First-principles data

5-layer stack of BN in Ab Bc Ab Bc Ca stacking, stacking written from the bottom layer up, anion sites capitalized by rev-vdW-DF2 with spin-orbit coupling (remark: not checked against measurements) → mean electrostatic potential at layer 2's atoms minus layer 1's (from the bottom) 157.0 mV, mean electrostatic potential at layer 3's atoms minus layer 2's (from the bottom) -128.9 mV, mean electrostatic potential at layer 4's atoms minus layer 3's (from the bottom) 134.9 mV, mean electrostatic potential at layer 5's atoms minus layer 4's (from the bottom) 108.1 mV
Cu (111), bare, reaction Mo(cht)(CO)3 → Mo(cht)(CO)2* + CO* (Mo(cht)(CO)3 = tricarbonyl(cycloheptatriene)molybdenum), surface cell area 0.88 nm², p = 10 Pa by transition-state theory on r²SCAN+rVV10 (remark: this method missed its lab check on sticking probabilities; a higher saddle may lie on the way; the adsorbed molecule has a nearly broken bond; the product can fall back, so it assumes a further step that takes 1 s) → log10 of the net rate per site in s⁻¹, ignoring competing reactions (150 °C) 4.2, log10 of the net rate per site in s⁻¹, ignoring competing reactions (250 °C) 4.0, log10 of the net rate per site in s⁻¹, ignoring competing reactions (350 °C) 1.8, log10 of the net rate per site in s⁻¹, ignoring competing reactions (450 °C) -0.4
polar orthorhombic (Pca21) ZrO2 with Lu on 6.25% of the cation sites and compensating vacancies on 1.56% of the O sites, (111) film at +2% biaxial strain, one quasi-random Zr30Lu2O63 cell, single domain, axis 1 the long one and 3 along the polarization as counted from fluorite by r²SCAN+rVV10 (remark: not checked against measurements) → elastic constant C11 293 GPa, elastic constant C22 363 GPa, elastic constant C33 366 GPa, elastic constant C23 114 GPa, elastic constant C13 82 GPa, elastic constant C12 107 GPa
Al2O3 in the amorphous state, one Ne atom, at the minimum-energy site of one simulation cell, centre 2.49 Å from the closest atom of the guest-free glass, closest contact Ne···Al = 2.62 Å by r²SCAN on r²SCAN+rVV10 geometries (remark: not checked against measurements; a learned potential made the glass) → solution energy (from the free gas, negative if bound) 0.21 eV
α-cristobalite SiO2(101) with 4.9 F per nm², etch step (*O)3SiF + CF2(g) → (*O)2SiF-CF2-*O (CF2 inserting into the Si-O back bond), 1.63 nm² cell by transition-state theory on RPBE//r²SCAN+rVV10 (remark: r2SCAN+rVV10 missed its lab check on barriers) → log10 of the rate of crossing the barrier in s⁻¹ (from the gas at 1 Torr, per free site, 25 °C) -14.4, log10 of the rate of crossing the barrier in s⁻¹ (from the gas at 1 Torr, per free site, 250 °C) -7.8, log10 of the rate of crossing the barrier in s⁻¹ (from the gas at 1 Torr, per free site, 600 °C) -4.1
As + Cs system (two neutral atoms in free space), lowest-lying state found, measured from the free-atom dissociation limit by scalar-relativistic ωB97M-V (remark: not checked against measurements) → interaction energy (2.2 Å apart) 1.439 eV, interaction energy (2.4 Å apart) 0.312 eV, interaction energy (2.6 Å apart) -0.426 eV, interaction energy (2.8 Å apart) -0.980 eV
one hydrogen atom at an oxygen vacancy site in a-InGaZnO4 (cooling rate of 3 K/ps), defect charge +1, three In–H bonds of 2.02, 2.13 and 2.21 Å, nearest O at 2.83 Å from H by DFT (r2SCAN) (remark: a learned potential made the glass; this method's wavenumbers just missed their lab check) → highest harmonic wavenumber of H 1008 cm-1, Bader charge of H -0.49 e
an adlayer of SiH3 on Ru(0001), 1.02 nm² cell by rev-vdW-DF2 (remark: at best metastable in rev-vdW-DF2) → work function (2.0 per nm²) 4.74 eV, mean Bader charge per adsorbate (2.0 per nm²) 0.26 e, work function (2.9 per nm²) 4.56 eV, mean Bader charge per adsorbate (2.9 per nm²) 0.20 e, work function (3.9 per nm²) 4.43 eV, mean Bader charge per adsorbate (3.9 per nm²) 0.27 e
interstitial O in amorphous In-Ga-Zn oxide (In:Ga:Zn = 1:1:2), at a site where it rests at charge 0 as a peroxide ion, with O bonded to Ga at 1.93 Å, In at 2.19 Å, and O bonded to In at 2.07 Å, Zn at 2.20 Å, Fermi level at the conduction band minimum, against ½O2 by DFT (r2SCAN) (remark: a learned potential made the glass; not checked against measurements, and a related check on crystals missed; one site in one model) → formation energy (charge 0) 0.95 eV, formation energy (charge -2) -0.59 eV
Gd dopant on the Hf site at the 180° (100) domain wall in orthorhombic Pca2_1 HfO2, defect of charge -1 at (0, 0, 0) in paraelectric parent coordinates, one per 51 Å² of wall, tetragonal pattern unreversed, polar layers unshifted by r²SCAN+rVV10 (remark: not checked against measurements; the fixed cell favours places midway through a step; uncorrected for its images' field, which can attract the wall) → binding energy to the wall (positive if they attract) 0.099 eV
gas-phase dissociative ionization e⁻ + Zn(OH)(hfac) → Zn(OH) + hfac⁺ (rearranged) + 2 e⁻, hfac: hexafluoroacetylacetonato by r²SCAN-D4//ωB97X-D3(BJ) (remark: not checked against measurements) → thermochemical threshold energy at 0 K 14.27 eV
gas-phase reaction MgF2 + H2O → MgF(OH) + HF by ωB97M(2)//PBE0-D3(BJ) (remark: not checked against measurements) → reaction enthalpy at 298 K 56.8 kJ/mol